Computed values

Compound & Space group & Theory & Shear modulus (Hill average) [GPa] & Young's modulus (Hill average) [GPa] & Energy relative to the Fm-3m structure [meV/atom] & Poisson's ratio (Hill average) & Longitudinal speed of sound in a polycrystal [km/s] & Transverse speed of sound in a polycrystal [km/s] \\
\hline
FeCo7 & No. 65 & PET-OMat-S (machine-learned potential) & 88.21 & 227.1 & 0.40 & 0.287 & 5.774 & 3.156 \\